According to r2SCAN, the (100) surface of tetragonal AlInSrTe₄ (P4/nbm, No. 125) (slab thickness = 8.2 Å) has an electron affinity (EA) of 4.00 eV.

At the PBEsol+D3 level, MgZn3Se2Te2 (Cmm2) shows a ΔEf of -0.51 eV atom⁻¹.

At the mBEEF level, a (0001) film of Mn3Fe (about 12 Å thick ({0001} on the underlying hexagonal axes)) shows a density of states within about 0.2 eV of the Fermi energy of 0.988 states/eV per atom.

According to sX-LDA, Zr substituting for Ta (site 2 of 2) in SrTa4O11 (P6322) (1 in 8) (remark: doubtful) has a theoretical maximum gap around the Fermi energy of 2.280 eV.

According to r2SCAN, the (100) surface of monoclinic NiW₂P₃ (C2/m, No. 12) (slab thickness = 12.1 Å) has a density of states within about 0.2 eV of the Fermi energy of 0.531 states/eV per atom.

According to N12, hexagonal AuMn₄C₂As (P-6m2, No. 187) has a density of states within about 0.4 eV of the Fermi energy of 0.606 states/eV per atom, a near-EF spin polarization of -27.57 % and a maximum site-projected spin moment of 2.410 Bohr magnetons.

According to PBEsol, the (001) surface of orthorhombic GaKH₂ (Cmcm, No. 63) (slab thickness = 18.0 Å) (remark: doubtful: the gap is so narrow that the bands may be crossed or inverted) has a theoretical E_gap of 0.03 eV.

At the r2SCAN level, a nanosheet of Mo₂WTa₂S₁₀ shows a theoretical maximum gap around the Fermi energy of 1.168 eV and a theoretical E_LUMO − E_HOMO of 0.000 eV.

At the r2SCAN level, trigonal InBa₃Sb₂O₉ (P-3m1, No. 164) shows a lattice parameter along the a axis of 5.911 Å and a length of lattice vector c of 7.237 Å.

At the rVV10 level, an I(S) center (site 1 of 4) in triclinic AsTeS₂ (P1, No. 1) (x_I = 25%) shows a theoretical E_LUMO − E_HOMO of 0.000 eV.

According to PBEsol, the (001) surface of monoclinic Cu₅Co₂ (C2/m, No. 12) (slab thickness = 7.6 Å) has an electron work function of 4.65 eV.

At the OFR2 level, a Zn(Ir) center in cubic iridium oxide (IrO₂) (Pa-3, No. 205) (sublattice concentration 1/16) (remark: doubtful: it includes the strain energy of another functional's geometry) shows a substitution energy of -0.83 eV.

According to LDA, the (100) surface of tetragonal AlCo₂Zr₂ (P4/mbm, No. 127) (slab thickness = 13.7 Å) (remark: doubtful: it includes the strain energy of another functional's geometry) has a specific surface energy of 2.33 J m⁻².

According to HISS, the (110) surface of HfZr2Cu (P4/mmm) (6.7 Å film) has a theoretical E_gap of 0.00 eV.

According to r2SCAN, a neutral Al(Ag) center in rhombohedral Al₂CuAg₂ (R-3m, No. 166) (relative to the pure elements, supercell of 35 atoms) has an energy of formation of -0.17 eV.

At the PBEsol level, a F(O) center (site 1 of 3) in orthorhombic Fe₄Sr₄O₁₁ (Cmmm, No. 65) (sublattice concentration 1/22) (remark: not the ground state) shows a density of states within about 0.4 eV of the Fermi energy of 0.349 states/eV per atom, a near-EF spin polarization of -40.53 %, a cell spin magnetic moment of 28.09 Bohr magnetons and a maximum site-projected spin moment of 2.925 Bohr magnetons.

At the r²SCAN+rVV10 level, the (101) surface of tetragonal AlNiHf₄ (P4/mcc, No. 124) (slab thickness = 8.1 Å) (remark: doubtful: it includes the strain energy of another functional's geometry) shows a specific surface energy of 2.17 J m⁻².

At the r²SCAN+D3(BJ)-ATM level, S substituting for O (4-fold site) in LiScSi2O6 (C2/c) (1 in 24) shows a theoretical maximum gap around the Fermi energy of 4.577 eV and a theoretical E_LUMO − E_HOMO of 4.577 eV.

At the HSE06 level, a C(N) center (site 4 of 4) in rhombohedral Ti₄Zr₃N₇ (R-3m, No. 166) (x_C = 4.76%) shows a density of states within about 0.4 eV of the Fermi energy of 0.300 states/eV per atom.

According to r2SCAN, an As(Te) center (site 1 of 3) in monoclinic AlBa₂Te₄ (P2₁/m, No. 11) (sublattice concentration 1/16) (remark: doubtful) has a substitution energy of 1.91 eV.

According to r²SCAN+rVV10+SOC, the (100) surface of YPd2Au8 (C2/m) (7.2 Å film) has an electron work function of 4.84 eV.

At the PBEsol level, a neutral V(Zn) center in tetragonal ZnTl₂SiTe₄ (I-42m, No. 121) (relative to the pure elements, supercell of 32 atoms) shows an energy of formation of 1.95 eV.

At the PBEsol+DMFT level, RhCo3 (P63/mmc) shows a largest long-lived d-shell local moment in the paramagnetic state of 0.785 Bohr magnetons and a largest instantaneous d-electron local moment of 1.653 Bohr magnetons.

At the r2SCAN level, Al substituting for In in Hf2Nb2In (I4/mmm) (1 in 5) shows a substitution energy of -0.07 eV.